the (100) Pd3Cu7 surface (C2/m) (film thickness 19.3 Å) was studied in DFT-PBEsol, where its E_surf equals 1.95 J/m2.